When an added boron atom in amorphous MoN (in one cell, at the most stable site, with nearby atoms N 1.45, N 1.46, N 1.47, Mo 2.47, Mo 2.47, Mo 2.48 Å away) is calculated with DFT-r2SCAN (remark: a learned potential made the glass), the vibrational frequency of B in the fixed host (lowest of three modes) is 569 cm⁻¹, the vibrational frequency of B in the fixed host (middle of three modes) is 912 cm⁻¹ and the vibrational frequency of B in the fixed host (highest of three modes) is 969 cm⁻¹.
When the transition state for diffusion of B into the Ru/Si-terminated CsCl-type RuSi(110) surface (1.4 B/nm², most stable subsurface site at depth ≤ 2.15 Å ↔ most stable site at depth 2.15–4.3 Å) is calculated with rev-vdW-DF2, the vibrational frequency of B in the fixed host (lower of two modes across the path) is 623 cm⁻¹ and the vibrational frequency of B in the fixed host (higher of two modes across the path) is 901 cm⁻¹.